First-principles data

Crystal & Case & Theory & Remark & Result \\
\hline
W on Ga's site with added F near the interface of amorphous SiO2 on amorphous InGaZnO4 (model 2) & 2.5 Å into the amorphous InGaZnO4 from interface 1 & HSE06 hybrid DFT & one site in one model; the glass itself may hold the carrier; includes a wider rearrangement of the stack; this method missed its lab check & transition level above valence band of amorphous InGaZnO4 (+2/+1) 2.60 eV \\
substitutional Al on an Ga site with added F near the amorphous Al$_2$O$_3$/amorphous InGaZnO$_4$ interface & 2.2 Å from interface 1 on the amorphous InGaZnO$_4$ side & HSE06 hybrid DFT & one site in one model; a metastable level; the glass itself may hold the carrier; an unsure charge correction; this method missed its lab check & transition level above valence band of amorphous InGaZnO4 (0/-1) 0.71 eV \\